DFT results

orthorhombic antimony selenide, K_i center
functional: HSE06
remark: the carriers may be the host's own; a lower state may be missing; a further charge may be stable; this method missed its lab check
only stable charge: 1 e

zinc telluride (F-43m, #216), Cd_Zn center
functional: DD-RSH-CAM
only stable charge: 0.00 e

Al3GaP4 (P-43m, #215), In_Ga center, ordered alloy
functional: r2SCAN with HSE06 band edges
only stable charge: 0.00 e

Bi3SbTe6 (R-3m), Se on Te's site, an ordered alloy, on the 3a site with 6 Bi neighbours at a mean 3.26 Å
functional: r2SCAN+rVV10 with HSE06 band edges
remark: this method missed its lab check
only stable charge: 0.00 e